Simulation summary

PBEsol gives Zn3SeTe2 (P63mc) an elastic constant C13 of 30.40 GPa, an elastic constant C33 of 106.2 GPa, an elastic constant C44 of 20.03 GPa, a Voigt-Reuss-Hill Poisson ratio ν_VRH of 0.303, a polycrystalline P-wave velocity of 3.911 km/s and an aggregate shear-wave velocity V_S of 2.078 km/s.
PBEsol predicts that the potassium strontium tin bromide K2SrSnBr6 (R3) has an elastic constant C13 of 15.77 GPa, an elastic constant C33 of 20.09 GPa, an elastic constant C44 of 7.55 GPa and a Voigt-Reuss-Hill Poisson ratio ν_VRH of 0.366.
PBEsol predicts that KLaSSe (R3m) has an elastic constant C13 of 21.81 GPa, an elastic constant C33 of 51.79 GPa, an elastic constant C44 of 21.00 GPa, a Voigt-Reuss-Hill Poisson ratio ν_VRH of 0.253, a polycrystalline P-wave velocity of 4.057 km/s and an aggregate shear-wave velocity V_S of 2.334 km/s.
PBEsol predicts that the potassium rhodium selenide KRhSe2 (P-3m1) has an elastic constant C13 of 33.71 GPa, an elastic constant C33 of 85.04 GPa, an elastic constant C44 of 27.17 GPa, a Voigt-Reuss-Hill Poisson ratio ν_VRH of 0.276, a polycrystalline P-wave velocity of 4.253 km/s and an aggregate shear-wave velocity V_S of 2.367 km/s.